K2PbSnAs2 [P3m1, No. 156], (11-20) surface plane, 8.4 Å thick | PET-MAD-S 1.6+D3(BJ) (machine-learned potential) | surface energy per unit area 0.54 J m-2
PtCuAl4 [C2/m, No. 12], (001) surface plane, 21.1 Å thick | r²SCAN | workfunction 4.51 eV
Ba2H3I [P-3m1] | r²SCAN | E_form -1.10 eV atom⁻¹
InAl2NP2 [Imm2, No. 44], (100) surface plane, 7.5 Å thick | r²SCAN | surface energy per unit area 1.00 J m-2
Cs2AgCuBr6 [I4/mmm, No. 139], (100) surface plane, 3.7 Å thick | GGA-PBEsol | CBM depth below vacuum 5.70 eV
Pd8CuIn2 [C2/m, No. 12], (100) surface plane, 13.3 Å thick | SevenNet-l3i5 (machine-learned potential) | surface energy per unit area 1.25 J m-2
Nb3Rh [Fm-3m, No. 225], (110) surface plane, 4.5 Å thick | HISS+SOC | calculated band-gap energy 0.00 eV; vs observed: bulk Nb3Rh (A15, Pm-3n): band gap 0 eV (a metal, no gap)
magnesium metasilicate post-perovskite, Se replacing Mg, with 16.7% selenium | HSE | calculated max. energy gap near EF 3.603 eV | calculated energy separation between the highest filled and lowest empty states 3.603 eV; vs observed: undoped MgSiO3 (enstatite, Pbca): band gap 8.8 eV (300 K, normal-incidence specular reflectance)
Pu2Ni2In [P4/mbm], (100) surface, 10.6 Å film | HSEsol (remark: not the ground state) | calculated band-gap energy 0.00 eV
orthorhombic strontium stannate [Pnma, No. 62] | HSE | calculated max. energy gap near EF 3.598 eV | calculated energy separation between the highest filled and lowest empty states 3.598 eV; vs observed: band gap 4.27 eV (orthorhombic perovskite, indirect)
Ti4SnN2O [P-6m2] | GGA-PBEsol | minimum optical phonon frequency ω_min at the Γ point (imaginary modes negative) 87.40 cm-1
Sr2Mg2SiGe [P4mm, No. 99], Pb replacing Mg, substituted fraction x = 1/8 | HISS | D(E) averaged from about 0.4 eV below to about 0.4 eV above EF 0.186 states/eV per atom
CdZnTe2 [Pmc21, No. 26], (110) surface plane, 7.7 Å thick | PET-MAD-S 1.6+D3(BJ) (machine-learned potential) | surface energy per unit area 0.38 J m-2
LaCoIrGe2 [I-4m2, No. 119], (100) surface plane, 8.2 Å thick | r²SCAN | workfunction 4.04 eV
Ru4FeGa5 [P4/mmm, No. 123], (101) surface plane, 11.7 Å thick | HSE | net magnetic moment μ 0.40 μB per atom
ScHfZr2N [P2/m, No. 10], Bi replacing Sc, substituted fraction x = 1/6 | mBEEF (remark: doubtful: it includes the strain energy of another functional's geometry) | substitutional energy -0.22 eV
Zr4O [R-3] | vdW-DF2 | D(E) averaged from about 0.4 eV below to about 0.4 eV above EF 0.783 states/eV per atom
Fe5Ni6Si [C2/m], neutral Fe vacancy (next to 3 Fe, 8 Ni and 1 Si), 24-atom cell | HSEsol | D(E) averaged from about 0.4 eV below to about 0.4 eV above EF 0.363 states/eV per atom | spin polarization P close to the Fermi level -36.89 % | M_tot per cell 33.99 μB | highest spin magnetic moment among all atomic sites 3.367 μB
trigonal barium disilicide | HSE | D(E) averaged from about 0.2 eV below to about 0.2 eV above EF 0.205 states/eV per atom | Fermi-surface average of vF 6.731 10⁵ m/s
YNi4GaAl2 [R-3m], (11-20) surface, 8.0 Å film | r²SCAN | surface energy per unit area 1.71 J m-2
Ru2CoNi [P-6m2, No. 187] | PBEsol+SOC | net magnetic moment μ 0.20 μB per atom
PdCoO2 delafossite, neutral Co on the Pd site, simulation box of 28 atoms | DFT-LDA | D(E) averaged from about 0.4 eV below to about 0.4 eV above EF 0.569 states/eV per atom | spin polarization P close to the Fermi level -14.96 % | M_tot per cell 0.965 μB | highest spin magnetic moment among all atomic sites 1.133 μB
HfSn2S6, Bi replacing Sn in a sheet, substituted fraction x = 1/8 | sX-LDA (remark: doubtful) | M_tot per cell 1 μB
Hf6ZnSn2 [P-62m, No. 189], (10-10) surface plane, 19.8 Å thick | optB86b-vdW (remark: doubtful: it includes the strain energy of another functional's geometry) | surface energy per unit area 2.02 J m-2